DFT results

scalar-relativistic r²SCAN run on isolated system of one neutral lutetium atom and one neutral gold atom, lowest electronic state found finished: energy gap between the two lowest electronic configurations found at 1.3 Å = 0.17 eV, energy gap between the two lowest electronic configurations found at 1.4 Å = 0.17 eV, energy gap between the two lowest electronic configurations found at 1.5 Å = 0.28 eV, energy gap between the two lowest electronic configurations found at 1.6 Å = 0.02 eV, energy gap between the two lowest electronic configurations found at 1.8 Å = 0.53 eV, energy gap between the two lowest electronic configurations found at 2 Å = 0.91 eV
LAK on r²SCAN geometries run on amorphous In-Ga-Zn oxide (In:Ga:Zn = 1:1:4), Zn atom (bonded to 4 O; to 5 O without the defect; 2.37 Å from the defect) at an O vacancy holding one H (charge -1; as H on metal; the missing O was bonded to 1 In, 1 Ga and 2 Zn; nearest metals Zn at 1.6 Å, In at 1.6 Å, Zn at 2.1 Å, Zn at 2.4 Å and Ga at 2.9 Å) (remark: such values missed their lab check; a learned potential made the glass; it may ionize in a larger cell; metals trap two of the electrons, and in HSE06 such forms are almost never as stable as charge +1) finished: C_Q(⁶⁷Zn) = 20.7 MHz
HSE06 run on alpha-quartz silicon dioxide, point defect Cu_i, charge 0, spin 1/2, about C2 symmetry, nucleus: O with 2 Si at 1.62 Å, 4.57 Å from the atom with the most spin, mean of 2 alike (remark: this charge is never the stable one) finished: ¹⁷O hyperfine coupling (Axx + Ayy + Azz)/3 = -4.89 MHz, anisotropic ¹⁷O hyperfine coupling constant b (A∥ = a + 2b) = -1.17 MHz, quadrupolar coupling constant χ of oxygen-17 = -4.95 MHz, η_EFG = 0.31, ∫(ρ↑ − ρ↓) dV over the atom's Voronoi cell = 0.007 electrons, s-orbital spin population in the atom's PAW sphere = 0.001 electrons
HSE06 run on O vacancy in an Mo(110)–a-Al2O3–Mo(110) sandwich containing 6.2 surplus O atoms per nm², 1.2 Å from the electrode's outer plane at interface 2, at a site bonded to 1 Al + 3 Mo, 8.9×10¹³ per cm² (remark: one site in one model; unstable Bader basins) finished: defect-induced gain in Bader electrons of the electrode = 0.97
B2GP-PLYP-D3(BJ)//ωB97X-D3(BJ) run on gas-phase electron-impact dissociative ionization InCl2(NiPr2) + e⁻ → NiPr2⁺ (rearranged) + InCl2 + 2e⁻ (remark: not checked against measurements) finished: thermodynamic energy threshold E_thr at 0 K = 7.56 eV
r²SCAN with HSE06 band edges run on cubic boron arsenide, point defect Mg_i (remark: a lower state may be missing) finished: E(2+/+) - E_VBM = 1.59 eV, E_CBM - E(2+/+) = 0.24 eV
r²SCAN + Boltzmann transport with a constant mean free path run on ε1-copper germanide, r2SCAN structure, axes a < c < b (remark: this method missed its lab check) finished: nH(295 K) from the magnitude of the mean Hall coefficient = 4.70 ×10²² cm⁻³, 295 K Hall mobility per nm of MFP = 1.39 cm²/Vs
r²SCAN molecular dynamics run on clean (100) surface of silicon with buckled dimers in a p(2×2) arrangement, one impact of a neutral 5 eV F atom, incident along the normal, on a line that passes 1.79 Å from Si at the top and 0.84 Å from Si 1.4 Å below the top, slab at 0 K, depths below the host's highest atom, negative above it (remark: one trajectory, not a mean) finished: projectile–nearest-atom separation at 1.2 fs = 3.33 Å, projectile–nearest-atom separation at 9.1 fs = 2.81 Å, projectile–nearest-atom separation at 16.6 fs = 2.31 Å, projectile–nearest-atom separation at 23.6 fs = 1.83 Å, projectile–nearest-atom separation at 30.6 fs = 1.46 Å, projectile–nearest-atom separation at 32.9 fs = 1.45 Å
RPBE//rev-vdW-DF2 run on H adatom on Rh(111) precovered with 9.9 CO per nm², 1.01 nm² cell (remark: the same calculation in rev-vdW-DF2 missed its lab check on clean surfaces) finished: E_form (ref. H2(g)) = -0.15 eV, shift in adsorption energy vs. the clean surface (positive if weaker) = 0.22 eV
r²SCAN+rVV10 run on amorphous Al2O3 with 7.2×10¹⁴ F atoms/cm², reaction AlI* + F* + HI(g) → AlI2* + HF(g) at a top Al atom (originally bonded to 2 O and 2 F), 1.11 nm² cell (remark: not checked against measurements; a state may be metastable; one patch of a glass that a learned potential made; the surface is metastable, as it has a lower form) finished: reaction energy of the ligand's uptake = 0.54 eV
r²SCAN run on a-GaZnO (Ga:Zn = 1:1), O atom (bonded to 1 Ga and 3 Zn; 2.99 Å from the defect) at interstitial H (charge +1; as a hydroxyl; nearest metals Ga at 2.4 Å, Ga at 2.6 Å, Zn at 2.6 Å, Zn at 2.6 Å and Zn at 2.6 Å) (remark: not checked against measurements; a learned potential made the glass; includes a lasting rearrangement of the glass; without the cell's charged background, about 0.2 eV higher per unit of positive charge; with the core hole its sign may differ) finished: O 1s XPS binding energy shift (initial-state approximation) referenced to the mean of all O sites in the defect-free film = 0.72 eV, initial-state ΔBE(O 1s) vs. the same atom without the defect = 0.27 eV
HSE06 run on amorphous indium zinc oxide (1:5 In:Zn) with one O replaced by N, mean over sites, Fermi level at the conduction band minimum, against ½N2 and ½O2 (remark: a learned potential made the glass; not checked against measurements, and a related check on crystals missed; a single hole may be bound too weakly) finished: defect formation energy E^f[X^q] for q = 0 = 4.74 eV
r²SCAN+rVV10//rev-vdW-DF2 run on *AlH(N(CH3)3) → *Al(N(CH3)3) + *H step on copper (111) (remark: the same calculation in rev-vdW-DF2 missed its lab check) finished: transition-state energy relative to the adsorbed reactant = 0.18 eV
r²SCAN+rVV10 run on (CH2)_S in free-standing monolayer 2H-WS2 finished: favoured charge state q for EF in the middle of the gap = 0.00 e
ωB97X-D3(BJ) run on gaseous MoO3⁺, doublet, cation of: molybdenum trioxide finished: center-to-ligand d_min(Mo–O) = 1.642 Å, max. central atom-ligand distance d(Mo-O) = 1.846 Å, θ(O–Mo–O) = 107 °
RPBE//rev-vdW-DF2 run on cobalt disilicide (CoSi2) (Fm-3m, no. 225), (331) slab, outer planes as cut: Co/Si/Si/Co at depths of 0.0/0.3/0.9/1.2 Å (remark: not checked against measurements) finished: E_vac − EF = 4.44 eV; vs measured: CoSi2 (Fm-3m): work function 4.4 eV
transition-state theory on rev-vdW-DF2//r²SCAN+rVV10 run on clean (100) surface of TiN, reaction [C5H4N]* + Ru(EtCp)(dmpd) → dmpd* + [C5H4N]Ru(EtCp)* (Ru(EtCp)(dmpd) = (2,4-dimethylpentadienyl)(ethylcyclopentadienyl)ruthenium) at a full inhibitor layer of pyridine (bound by pyridine → C5H4N* + ½ H2; 4.5 per nm²), 1.78 nm² cell, gas at 10 Pa (remark: not checked against measurements; from a constrained structure, not a true saddle; with estimated vibrations) finished: Arrhenius activation energy at 250 °C, relative to the adsorbed state = 7.46 eV, log10(k/s⁻¹) from the adsorbed state at 250 °C = -58.3, base-10 logarithm of the reactive sticking coefficient, 250 °C = -73.0
PBE0-D3(BJ)//ωB97X-D3(BJ) run on gas-phase dissociation BMe(NH2)2 → BMe(NH2) + NH2 (remark: not checked against measurements) finished: BDE(0 K) = 5.30 eV
transition-state theory on ωB97M-V//r²SCAN+rVV10 run on amorphous HfO2 with 6.7 OH per nm², reaction O-H* + Hf(MeCp)2Me(OMe) → O-Hf(MeCp)2Me* + MeOH (Hf(MeCp)2Me(OMe) = methoxo(methyl)bis(methylcyclopentadienyl)hafnium) at a full inhibitor layer of acetic acid (bound by AcOH + OH* → C2H3O2* + H2O; 6.7 per nm²), less one molecule per cell,, 1.19 nm² cell, gas at 10 Pa (remark: not checked against measurements; a surface atom is drawn up, over an unknown barrier; an unconfirmed saddle; one patch of a glass that a learned potential made; with estimated vibrations) finished: Arrhenius activation energy at 250 °C, relative to the adsorbed state = 1.30 eV, log10(k/s⁻¹) from the adsorbed state at 250 °C = -1.8, log10 of the reverse rate constant in s⁻¹ at 250 °C = 6.9, base-10 logarithm of the reactive sticking coefficient, 250 °C = -13.2
rev-vdW-DF2 run on loss of one H atom from adsorbed C2H5 to the Pt(111) surface, leaving C2H4* and H* (remark: not checked against measurements) finished: ΔE_rxn (species adsorbed separately) = -0.29 eV
r²SCAN run on amorphous In-Ga-Zn oxide (In:Ga:Zn = 3:1:1), O atom (bonded to 1 Ga and 2 Zn; 2.71 Å from the defect) at an O vacancy holding two H (charge 0; as two H on metals; the missing O was bonded to 1 In and 3 Zn; nearest metals Zn at 1.9 Å, Zn at 2.1 Å, In at 2.1 Å, Zn at 2.8 Å and Zn at 3.3 Å) (remark: such values missed their lab check; a learned potential made the glass; the sign means little, as η is near 1) finished: C_Q (e²qQ/h) of ¹⁷O = 4.29 MHz, quadrupolar asymmetry = 0.98
PW6B95-D3(BJ)//ωB97X-D3(BJ) run on precursor complex for gas-phase conversion of MoOCl4 and Si(CH3)(OSiH3)3 into MoO(CH3)Cl3 and SiCl(OSiH3)3, singlet; second reactant: a molecular model of a methyl; surface modeled: a low-k organosilicate (remark: not checked against measurements) finished: enthalpy at 298 K with respect to the infinitely separated reactants = -46.2 kJ/mol
rev-vdW-DF2//r²SCAN+rVV10 run on bare C54-TiSi2(001), reaction Ru(tmm)(CO)3 → Ru(tmm)(CO)2* + CO* (Ru(tmm)(CO)3 = tricarbonyl(trimethylenemethane)ruthenium) at a full inhibitor layer of 3-hexyne (bound by hexyne → C6H9* + H*; 2.6 per nm²), less one molecule per cell,, 1.57 nm² cell (remark: not checked against measurements; other bonds change too; the slab has a lower form) finished: reaction energy to the adsorbed products, relative to the separated reactants = -1.31 eV
ωB97X-D3(BJ) run on gaseous W(SiH2ClO)ClF4 finished: dipole moment = 3.24 D